According to transition-state theory on rev-vdW-DF2//r²SCAN+rVV10, the reaction NH3 → NH2* + H* (dissociative adsorption) on bare monoclinic HfO2(-111) (1.31 nm² cell) (remark: r2SCAN+rVV10 missed its lab check on barriers) has a log10 of the rate constant of crossing the barrier in s⁻¹ (from the adsorbed state, 100 °C) of 5.0, a log10 of the rate constant of crossing the barrier in s⁻¹ (from the adsorbed state, 200 °C) of 6.5, a log10 of the rate constant of crossing the barrier in s⁻¹ (from the adsorbed state, 300 °C) of 7.5 and a log10 of the rate constant of crossing the barrier in s⁻¹ (from the adsorbed state, 400 °C) of 8.2.